{"compound": "beta-Si3N4", "system": "complex of C at the Si position and Hf at the Si position, lowest-energy configuration for each charge state", "method": "DD-r2SCAN", "remark": "the supercell may bias an open shell's anisotropy; not checked against measurements", "slope of the formation energy with tensile biaxial strain in the (001) plane (charge +1, Fermi level at the valence band top) [meV/%]": -267, "slope of the formation energy with tensile strain under uniaxial stress along [100] (charge +1, Fermi level at the valence band top, minimum over orientations) [meV/%]": -220, "slope of the formation energy with tensile strain under uniaxial stress along [100] (charge +1, Fermi level at the valence band top, maximum over orientations) [meV/%]": 90}
{"compound": "SiH2Cl2(ads) → SiH2Cl(ads) + Cl(ads) on TaSi2(10-12) (Si termination, I precoverage 6.5 nm⁻²)", "system": "simulation cell of 1.53 nm² in the surface plane", "method": "harmonic transition-state theory on r2SCAN+rVV10//rev-vdW-DF2", "remark": "the same calculation in rev-vdW-DF2 missed its lab check on clean surfaces' barriers; the surface itself rearranges; an adsorbed state may be short-lived; the layer rearranges into a higher form than its reference, and a lower one may exist; the search may have missed a lower arrangement of the layer", "log10 of the backward rate constant in s⁻¹ (300 °C, per site at unit coverages)": 5.4}
{"compound": "thermal ALD of CuAl on Al/Cu-terminated η2-CuAl(001) (axes b < c < a) from [Cu(Me-amd)]2, then Al(CH3CH(CH2)CH3)3", "system": "doses: 10 Pa for 2 s then 100 Pa for 10 s, with 5 s purges, Me-amd: N,N'-dimethylacetamidinate", "method": "a mean-field microkinetic model on rev-vdW-DF2 (worse than guessing on published processes)", "remark": "this model missed its lab check; growth from the precursor alone may be false; the precursor already loosens a ligand as it lands; the model has no sink for the precursor's carbon, so any that stays limits growth; the cycles deposit an excess of the co-reactant's metal, off the film's composition, with solid AlN favoured; the co-reactant alone keeps depositing its own metal", "net Al growth per cycle (300 °C) [atoms/nm²]": 44000, "net Cu growth per cycle (300 °C) [atoms/nm²]": 3.3}
{"compound": "polar o-HfO2 co-doped on the cation sublattice with Sc (6.25%) and Mo (3.12%)", "system": "cell and ions relaxed to zero stress, single Hf29Sc2MoO64 SQS cell", "method": "r2SCAN+rVV10", "effective coordination number of O": 3.4, "mean bond length of O [Å]": 2.119}
{"compound": "Ag at the Ru(0001)/bcc Ta(110) coincidence interface", "system": "A = 0.76 nm² per solute, coincidence lattice of 6:5 surface meshes, azimuthal rotation 19.5°, Ta strained by 0.2% and -1.8%", "method": "r²SCAN", "remark": "not checked against measurements; an idealized interface, with no sites tried inside the Ta; the conductor would break within itself first", "free-surface segregation energy from a substitutional site in bulk Ru (negative if bound) (solute on the Ta fracture surface) [eV]": -2.38}
{"compound": "hydroxylated monoclinic ZrO2(-111), with 2.3 terminal OH, 2.3 bridging OH and 2.3 H2O per nm²", "system": "reaction O-H* + WF6 → O-WF5* + HF (first ligand exchange), 1.33 nm² cell", "method": "HSE06-D3(BJ)//r2SCAN+rVV10", "calculated gap of the thin slab with its surface states (before the step) [eV]": 5.58, "highest occupied level of the slab (before the step, relative to vacuum) [eV]": -7.37, "lowest unoccupied level of the slab (before the step, relative to vacuum) [eV]": -1.79, "calculated gap of the thin slab with its surface states (after the step, with any gaseous product gone) [eV]": 4.34, "highest occupied level of the slab (after the step, with any gaseous product gone, relative to vacuum) [eV]": -8.02, "lowest unoccupied level of the slab (after the step, with any gaseous product gone, relative to vacuum) [eV]": -3.68}
{"compound": "Mg monomer at an A step (square microfacet) on Pd(111)", "method": "transition-state theory on r2SCAN+rVV10 with PBEsol's prefactor", "remark": "this method missed its lab check on barriers; the slab's magnetism may be an artefact", "rate per path of hopping along the step's foot (25 °C) [s⁻¹]": 3.3e+07, "rate per path of hopping along the step's foot (100 °C) [s⁻¹]": 3.6e+08, "rate per path of hopping along the step's foot (250 °C) [s⁻¹]": 5.6e+09, "rate per path of hopping along the step's foot (400 °C) [s⁻¹]": 2.6e+10}
{"compound": "4H-SiC(000-1) with one H per top C atom, after an uptake of 1.0 O nm⁻²", "system": "removal of one surface atom as Si(g), lateral cell area of 0.98 nm²", "method": "rev-vdW-DF2//r2SCAN+rVV10", "remark": "not checked against measurements; a rebuilt layer, which a real surface needn't reach; an upper bound; on the hexagonally stacked one of this polytype's two terraces", "removal energy (at the easiest site found, with any ligands taken from the surface) [eV]": 8.41}
{"compound": "aminated monoclinic HfO2(001) (bridging NH2: 3.8 nm⁻², bridging OH: 3.8 nm⁻²)", "system": "F atom (bonded to Mo; accepting an H bond from N, accepting an H bond from O; one of 4 alike) of intact adsorbed MoF6, surface concentration Γ = 0.95 nm⁻²", "method": "r2SCAN on r2SCAN+rVV10 geometries", "remark": "the surface is metastable, as it has a lower form; at best metastable, as a reacted form is lower", "Bader charge of F (ground state) [e]": -0.62, "Bader charge of F (with the core hole, counting its charge) [e]": 0.02, "adsorbate's gain of Bader electrons with the core hole (which overstates the charge transfer)": 0.31, "range of the initial-state F 1s shifts over the like atoms (highest less lowest) [eV]": 0.21}
{"compound": "Si2N2O", "space_group": "Cmc21", "system": "N antisite on the O site, spin state with total moment 1 μB for defect charge 0 and 0 μB for defect charge -1", "method": "HSE", "remark": "from an extrapolated curve; such barriers missed their lab check, and real ones can be far lower", "classical capture barrier from the configuration-coordinate curves (hole capture at charge -1) [eV]": 0.30}
{"compound": "a-Zn2SiO4", "system": "reaction Si-O + H2 → Si-H + H-O of one molecule with one Si-O bond, one typical scissile bond of 1.68 Å, first coordination shell of the attacked Si: 4 O, of the leaving O: 1 Si, 3 Zn at 87°, 108° and 108° from the bond", "method": "r2SCAN+rVV10", "remark": "a learned potential made the glass; other bonds change too; reducing the cations instead may be far more favourable; the highest of 2 saddles", "zero-point correction to the transition-state energy (relative to the free gas and the empty glass) [eV]": 0.22}
{"compound": "the reaction SiH3N(CH3)2* → N(CH3)2* + SiH3* on Si-terminated C54-TiSi2(111) precovered with 8.8 CH3 per nm²", "system": "1.36 nm² cell", "method": "RPBE//rev-vdW-DF2", "remark": "the surface itself rearranges; an adsorbed state may be short-lived; it may split as it lands; the barrier may be far too high, as the path may not begin at the reactant's lowest pose; the layer rearranges into a higher form than its reference, and a lower one may exist; may include a further rebuilding of the surface; the barrier may be far too high, as the top wasn't joined to the reactant; no saddle, as the path falls straight to the products; the reactant is unbound in this method, so this means little", "energy of the proposed path's top above the adsorbed reactant [eV]": 3.71}